Calculations on CdZn3Te3Se (space group Pmm2) with Stillinger-Weber (force field) yield a Hill-averaged shear modulus G_H of 24.42 GPa, a Young's modulus (Voigt–Reuss–Hill average) of 64.33 GPa, an ω_max(Γ) of the simulation cell of 303.3 cm-1, an energy of mixing ΔE_mix (reference states: CdZn3Se4 and CdZn3Te4, both in space group Pmm2) of 20.72 meV/atom, a Poisson's ratio ν_H in the Hill approximation of 0.317 and an isotropic aggregate V_P of 4.008 km/s.